Simulation summary

| Crystal | Space group | Case | Theory | Remark | Near-Fermi-level density of states (DOS, window half-width ≈ 0.4 eV) [states/eV per atom] |
|---|---|---|---|---|---|
| α-MgPd3 | - | Cd replacing Pd (site 1 of 3), x_Cd = 8.33% | r2SCAN | doubtful | 0.488 |
| W3MoS2Te6 | Pm | Cl replacing Te (site 1 of 6), x_Cl = 16.7% | r2SCAN | - | 0.243 |